TiN(111) with a full NH adlayer extending the nitrogen sublattice, F atom (in F5W; bonded to W) of the adsorbed product of the step N-H* + WF6 → N-WF5* + HF, coverage 1.08 per nm²; r²SCAN ΔSCF on r²SCAN+rVV10 geometries (remark: its lab check passed, but had no case like this; an idealized termination; the product may have lower forms; a charge-transfer final state, so the main line may lie higher); BE(F 1s) relative to the Fermi edge with single-line experimental calibration 683.66 eV
bare Cu(100) slab, F atom (bonded to 2 Cu of the surface; one of 2 alike) of reacted NF3 (split into FN (on Cu) and 2 × F (on Cu)), coverage 0.99 per nm²; RPBE ΔSCF on r²SCAN+rVV10 geometries (remark: its lab check passed, but had no case like this; other products may be lower); BE(F 1s) relative to the Fermi edge with single-line experimental calibration 682.82 eV
a-SiO2 (4.1 OH/nm²), F atom (bonded to Si of the surface) of adsorbed atomic F, coverage 0.69 per nm²; PBEsol ΔSCF on r²SCAN+rVV10 geometries (remark: its lab check passed, but had no case like this; one small patch, and a learned potential made the glass; the surface is metastable, as it has a lower form; a bond of the surface opens); F 1s binding energy (referenced to the vacuum level of the adsorbate-free surface, calibrated to one measured line) 692.91 eV
hydroxylated monoclinic HfO2(001), with 7.6 bridging OH per nm², F atom (bonded to Hf of the surface) of reacted ClF3 (split into ClF2 (on Hf and O) and F (on Hf)), coverage 0.95 per nm²; r²SCAN ΔSCF on r²SCAN+rVV10 geometries (remark: its lab check passed, but had no case like this; other products may be lower); F 1s binding energy (referenced to the vacuum level of the adsorbate-free surface, calibrated to one measured line) 688.65 eV